Q: What does DFT (PBE) give for ThCo₂B₂ (space group I4/mmm)?
A: The formation enthalpy is -0.55 eV per atom.

Q: What does r2SCAN meta-GGA give for BaAc₂S₄ (space group I4̄2d)?
A: The density ρ is 6.21 g/cc, the formation energy ΔEcp relative to the most competing phases is -16 meV per atom and the cohesive energy is 5.52 eV per atom.